DFT results

4-monolayer MoS2 film in the AbA/BcB/CaC/AbA configuration, sites lettered from the bottom, anions in capitals; rev-vdW-DF2 (remark: not checked against measurements); site-averaged electrostatic potential difference φ_2 − φ_1 (layers indexed bottom to top) -52.9 mV; site-averaged electrostatic potential difference φ_3 − φ_2 (layers indexed bottom to top) -63.1 mV; site-averaged electrostatic potential difference φ_4 − φ_3 (layers indexed bottom to top) -71.3 mV